First-principles data

When initially bare ZrN(100), after adsorbing 14.3 Cl per nm² (0.84 nm² cell) is calculated with r²SCAN+rVV10 (remark: a rebuilt layer, which a real surface needn't reach; from a provisional projection; its electronic state is in doubt; the slab may be too thin; this coverage is unstable against its neighbours, or a lower structure was missed), the mean Cl-Zr ICOHP (added Cl bonded to 1 Zr) is -5.70 eV and the mean Cl-Zr bond order ICOBI (added Cl bonded to 1 Zr) is 1.14.